Simulation summary

According to MACE-MPA-0+D3(BJ) (machine-learned potential), HfS3SeZr [P3m1] (+2.4% biaxial strain in the (0001) plane) has a lowest optical phonon at the zone centre (negative if imaginary) of 21.72 cm⁻¹.

At the PBE level, SSe2TeZn4 [I-4] shows a lowest optical phonon at the zone centre (negative if imaginary) of 66.23 cm⁻¹.

According to PBEsol, CaLa2S4 [I-42d] (-1% biaxial strain in the (001) plane) has a lowest optical phonon at the zone centre (negative if imaginary) of 94.72 cm⁻¹.

At the PBE+D3(BJ) level, In2Ga2SSe3 [P3m1] (+4.5% biaxial strain in the (0001) plane, other dimensions held) shows a lowest optical phonon at the zone centre (negative if imaginary) of 15.03 cm⁻¹.

According to MACE-MPA-0 (machine-learned potential), L10 GaTi has a lowest optical phonon at the zone centre (negative if imaginary) of 163.0 cm⁻¹.

According to PBE, NbMo3 [Pm-3m] has a lowest optical phonon at the zone centre (negative if imaginary) of 110.8 cm⁻¹.

At the PBE level, NbV [Cmmm] (+0.75% shear strain between [100] and [001]) shows a lowest optical phonon at the zone centre (negative if imaginary) of 141.6 cm⁻¹.

At the r²SCAN level, C11b CuHf2 shows a lowest optical phonon at the zone centre (negative if imaginary) of 125.8 cm⁻¹.

At the PBEsol level, HfO4Sn [Cmmm] (on the lattice of SnGeO4) shows a lowest optical phonon at the zone centre (negative if imaginary) of -161.2 cm⁻¹.

At the MACE-MPA-0 (machine-learned potential) level, Mg3BiPAs2 [P-6m2] shows a lowest optical phonon at the zone centre (negative if imaginary) of 36.03 cm⁻¹.

According to PBEsol, GeSi2Sn [P-4m2] (+2% biaxial strain in the (001) plane, other dimensions held) has a lowest optical phonon at the zone centre (negative if imaginary) of 75.82 cm⁻¹.

At the r²SCAN level, Cl6Cs2LiLu [Fm-3m] shows a lowest optical phonon at the zone centre (negative if imaginary) of 53.94 cm⁻¹.

At the PET-OMat-S (machine-learned potential) level, MoO2Se [P4/mmm] shows a lowest optical phonon at the zone centre (negative if imaginary) of -222.0 cm⁻¹.

According to PBEsol, a sheet of WMoSe4 (+1% biaxial strain in its plane) has a lowest optical phonon at the zone centre (negative if imaginary) of 100.2 cm⁻¹.

At the r²SCAN level, CdHgSeTe [Pmm2] shows a lowest optical phonon at the zone centre (negative if imaginary) of 19.44 cm⁻¹.

According to PET-MAD-S 1.6 (machine-learned potential), C6Ta5Ti [Cmmm] has a lowest optical phonon at the zone centre (negative if imaginary) of 86.46 cm⁻¹.